At the rev-vdW-DF2 level, a single Cr adatom on bare CoSi2(111), ending in a Si-Co-Si trilayer (remark: the same calculation in r2SCAN+rVV10 missed its lab check on barriers; functionals disagree on its spin) shows a hopping barrier along the easiest diffusion direction of 1.284 eV. At the LDA on rescaled PBEsol geometries level, the (110) facet of cubic Rh (Fm-3m) (unreconstructed surface) (remark: not checked against measurements) shows a specific surface energy of 3.09 J/m². According to TASK on r2SCAN+rVV10 geometries, N-substituted 2H-MoTe<sub>2</sub> (P63/mmc, 1% of Te replaced, N_N = 2.6×10²⁰ cm⁻³) (bulk layered material, ordered neutral dopants, lattice constants fixed at pristine r2SCAN+rVV10 values, SOC neglected) (remark: not checked against measurements; its carriers are neither clearly free nor bound; the valence band edge is ill-defined) has a calculated mean in-gap impurity-band position ⟨E<sub>IB</sub>⟩ − E<sub>VBM</sub> (minority spin) of 0.33 eV, a calculated lower edge of the minority-spin impurity band in the gap relative to the VBM of 0.31 eV, a calculated upper edge of the minority-spin impurity band in the gap, measured from the valence band maximum of 0.34 eV, an occupation of the minority-spin impurity band in the band gap of 3 %, a weight of the minority-spin in-gap impurity states on the N site of 9 % and a contribution of the atoms neighboring N to the minority-spin in-gap impurity band of 13 %. At the LC-ωPBE-D3(BJ)/SMD//B3LYP-D4 level, H<sub>2</sub>F<sub>3</sub>⁻ attack on the phosphosilicate glass (PSG) model cluster Si(OH)<sub>3</sub>-OPO(OH)<sub>2</sub> in water with rupture of the Si–O bond (3 additional explicit water molecules, 1 M etchant, associative mechanism) (remark: this method missed its lab check) shows a Gibbs free energy of the product complex relative to the separated reactants at 25 °C of -33.4 kJ/mol.